Computed values

r2SCAN+rVV10 run on clean Ru(0001), reaction HfCl4 → HfCl3* + Cl* at a full inhibitor layer of butyltrihydroxysilane (bound by Si(nBu)(OH)3 → SiC4H11O3* + ½ H2; 5.1 per nm²), less one molecule per cell,, surface cell area 1.57 nm² (remark: not checked against measurements; the reference layer relaxed to a lower form; the top may be a constrained point on the way into the layer) finished: transition-state energy relative to the separated reactants = 0.11 eV, inhibitor-induced shift in transition-state energy (inhibited minus uninhibited surface, each at its best site) = 2.93 eV
rev-vdW-DF2//r2SCAN+rVV10 run on amorphous SiO2 with 4.1 OH per nm², reaction O-H* + MoO2Cl2 → O-MoO2Cl* + HCl at a full inhibitor layer of (dimethylamino)dimethyl(octyl)silane (bound by SiMe2(nOct)(NMe2) + H* → SiC10H23* + C2H7N; 2.8 per nm²), 1.45 nm² cell (remark: not checked against measurements; an unconfirmed saddle; one patch of a glass that a learned potential made; the slab has a lower form) finished: transition-state energy relative to the separated reactants = 1.74 eV, Ea from the adsorbed state = 2.32 eV
rev-vdW-DF2//r2SCAN+rVV10 run on clean W(110), reaction AlEt3 → AlEt2* + Et* (AlEt3 = triethylaluminium) at a full inhibitor layer of butanethiol (bound by BuSH → C4H9S* + ½ H2; 6.1 per nm²), surface cell area 1.48 nm² (remark: not checked against measurements; from a constrained structure, not a true saddle) finished: transition-state energy relative to the separated reactants = 4.63 eV, Ea from the adsorbed state = 5.09 eV, inhibitor-induced shift in transition-state energy (inhibited minus uninhibited surface, each at its best site) = 6.89 eV
rev-vdW-DF2//r2SCAN+rVV10 run on clean Cu(111), reaction [C8H17O3P]H* + Hf(NMe2)4 → [C8H17O3P]Hf(NMe2)3* + HNMe2 (Hf(NMe2)4 = tetrakis(dimethylamido)hafnium) at a full inhibitor layer of octylphosphonic acid (bound by OctPO3H2 → PC8H18O3* + ½ H2; 5.4 per nm²), surface cell area 1.48 nm² (remark: not checked against measurements; from a constrained structure, not a true saddle) finished: transition-state energy relative to the separated reactants = 9.40 eV, Ea from the adsorbed state = 9.87 eV
rev-vdW-DF2//r2SCAN+rVV10 run on TiN (100), bare, reaction Mo(CO)6 → Mo(CO)5* + CO* at a full inhibitor layer of acetylacetone (enol) (bound by Hacac → C5H7O2* + ½ H2; 3.4 per nm²), less one molecule per cell,, surface cell area 1.78 nm² (remark: not checked against measurements; the top may be a constrained point on the way into the layer) finished: transition-state energy relative to the separated reactants = 0.44 eV, Ea from the adsorbed state = 0.69 eV, inhibitor-induced shift in transition-state energy (inhibited minus uninhibited surface, each at its best site) = 1.01 eV
optB88-vdW//r2SCAN+rVV10 run on amorphous HfO2 with 6.7×10¹⁴ OH/cm², reaction O-H* + HfCpCl3 → O-Hf(C5H5)Cl2* + HCl (HfCpCl3 = trichloro(cyclopentadienyl)hafnium) at a full inhibitor layer of acetic acid (bound by AcOH + OH* → C2H3O2* + H2O; 6.7 per nm²), less one molecule per cell,, surface cell area 1.19 nm² (remark: not checked against measurements; a surface atom is drawn up, over an unknown barrier; from a constrained structure, not a true saddle; one patch of a glass that a learned potential made) finished: transition-state energy relative to the separated reactants = 1.03 eV, Ea from the adsorbed state = 2.25 eV, inhibitor-induced shift in transition-state energy (inhibited minus uninhibited surface, each at its best site) = 2.22 eV
optB88-vdW//r2SCAN+rVV10 run on bare Mo(110), reaction MoF6 → MoF4* + F* + F* at a full inhibitor layer of acetylacetone (enol) (bound by Hacac → C5H7O2* + ½ H2; 3.3 per nm²), 1.54 nm² cell (remark: not checked against measurements; the inhibitors move aside, over an unknown barrier) finished: transition-state energy relative to the separated reactants = -0.67 eV, reaction energy from the separated reactants to the adsorbed products = -0.97 eV